Computed values

bare (110) face of RuAl, Si atom (in C2H6FSi; bonded to F and 2 C, and to Ru of the surface) of reacted SiMe3F (split into C2H6FSi (on Ru) and CH3 (on Ru)), 1.00 nm⁻² coverage / RPBE ΔSCF on r2SCAN+rVV10 geometries (remark: not checked against measurements; other products may be lower) / core-level Si 2p3/2 binding-energy shift (relative to Si bonded to F and 3 C in gaseous SiMe3F, after adding the adsorbate-free surface's work function) -2.08 eV
β-Si3N4 (0001) surface without adsorbates, Si atom (in SiH3; bonded to 3 H, and to N of the surface) of reacted SiH4 (split into SiH3 (on N and Si) and H (on Si)), 0.67 nm⁻² coverage / r2SCAN ΔSCF on r2SCAN+rVV10 geometries (remark: not checked against measurements; the surface is metastable, as it has a lower form; other products may be lower) / Si 2p3/2 XPS peak shift in binding energy, referenced to Si with 4 bonded H neighbours in SiH4 vapour 0.39 eV / ΔBE_initial(Si 2p3/2) vs. Si bonded to 4 H in SiH4(g) 2.36 eV / Si 2p3/2 BE shift due to final-state effects, referenced to Si with 4 bonded H neighbors in SiH4 vapor -1.97 eV
dried amorphous SiO2, with strained, exposed Si and 1.4 free OH per nm², Si atom (in SiH3; bonded to 3 H, and to O of the surface) of reacted trisilylamine (split into H6NSi2 (on Si) and SiH3 (on O)), coverage 0.69 per nm² / HSE06 ΔSCF on r2SCAN+rVV10 geometries (remark: not checked against measurements; one small patch, and a learned potential made the glass; the surface is metastable, as it has a lower form; other products may be lower) / ΔBE(Si 2p3/2) vs. Si bonded to 3 H and N in SiH3(NSi2H6)(g) 0.13 eV
bare α-Al2O3(0001), Si atom (bonded to H and 3 N) of intact adsorbed SiH(NMe2)3, coverage 0.73 per nm² / r2SCAN ΔSCF on r2SCAN+rVV10 geometries (remark: not checked against measurements) / core-level Si 2p3/2 binding-energy shift (relative to Si bonded to H and 3 N in gaseous SiH(NMe2)3) 1.81 eV / initial-state part of the Si 2p3/2 shift (relative to Si bonded to H and 3 N in gaseous SiH(NMe2)3) 2.75 eV / final-state (screening) part of the Si 2p3/2 shift (relative to Si bonded to H and 3 N in gaseous SiH(NMe2)3) -0.94 eV
amorphous HfO2 with 6.7 OH per nm², Si atom (in Cl5Si2; bonded to 3 Cl and Si) of reacted Si2Cl6 (split into Cl5Si2 (on O) and Cl (with no bond to the surface)), coverage 0.84 per nm² / PBEsol ΔSCF on r2SCAN+rVV10 geometries (remark: not checked against measurements; one small patch, and a learned potential made the glass; other products may be lower) / Si 2p3/2 core-level shift (CLS) from the line of Si with bonds to 3 Cl and to Si in gas-phase Si2Cl6 -1.79 eV
bare a-InGaZnO4, Si atom (in Cl5Si2; bonded to 2 Cl and Si, and to O of the surface) of reacted Si2Cl6 (split into Cl5Si2 (on O and Zn) and Cl (on Ga)), 0.86 nm⁻² coverage / HSE06 ΔSCF on r2SCAN+rVV10 geometries (remark: not checked against measurements; one small patch, and a learned potential made the glass; other products may be lower) / Si 2p3/2 core-level shift (CLS) from the line of Si with bonds to 3 Cl and to Si in gas-phase Si2Cl6 -0.89 eV
silicon (100) surface in the 2×1 reconstruction with one hydrogen atom bonded to each dimer atom, Si atom (in SiH2; bonded to 2 H, and to 2 Si of the surface) of reacted SiH2 (inserted into a surface Si-Si bond), 0.85 nm⁻² coverage / HSE06 ΔSCF on r2SCAN+rVV10 geometries (remark: not checked against measurements; other products may be lower) / Si 2p3/2 XPS peak shift in binding energy, referenced to Si with 2 bonded H neighbours in SiH2 vapour -3.83 eV
adsorbate-free Ru (0001) facet, Si atom (in C5H16NSi2; bonded to N and 3 C) of reacted SiMe3(NHSiMe3) (split into C5H16NSi2 (on Ru) and CH3 (on Ru)), 0.99 nm⁻² coverage / r2SCAN ΔSCF on r2SCAN+rVV10 geometries (remark: not checked against measurements; other products may be lower) / core-level Si 2p3/2 binding-energy shift (relative to Si bonded to N and 3 C in gaseous SiMe3(NHSiMe3), after adding the adsorbate-free surface's work function) 0.01 eV / initial-state part of the Si 2p3/2 shift (relative to Si bonded to N and 3 C in gaseous SiMe3(NHSiMe3), after adding the adsorbate-free surface's work function) 1.80 eV / final-state (screening) part of the Si 2p3/2 shift (relative to Si bonded to N and 3 C in gaseous SiMe3(NHSiMe3), after adding the adsorbate-free surface's work function) -1.79 eV
adsorbate-free Mo (110) facet, Si atom (bonded to N and 3 C) of intact adsorbed SiMe3(NEt2), 0.89 nm⁻² coverage / r2SCAN ΔSCF on r2SCAN+rVV10 geometries (remark: not checked against measurements; the hole is probably overscreened in this small cell) / core-level Si 2p3/2 binding-energy shift (relative to Si bonded to N and 3 C in gaseous SiMe3(NEt2), after adding the adsorbate-free surface's work function) 0.25 eV / final-state (screening) part of the Si 2p3/2 shift (relative to Si bonded to N and 3 C in gaseous SiMe3(NEt2), after adding the adsorbate-free surface's work function) -1.76 eV
clean (001)-oriented C54 TiSi2 surface, Si atom (bonded to N and 3 C; one of 2 alike) of intact adsorbed SiMe3(NHSiMe3), 0.64 nm⁻² coverage / PBEsol ΔSCF on r2SCAN+rVV10 geometries (remark: not checked against measurements; the thin slab distorts; the surface is metastable, as it has a lower form; a bond of the surface opens; the hole is probably overscreened in this small cell) / core-level Si 2p3/2 binding-energy shift (relative to Si bonded to N and 3 C in gaseous SiMe3(NHSiMe3), after adding the adsorbate-free surface's work function) -0.45 eV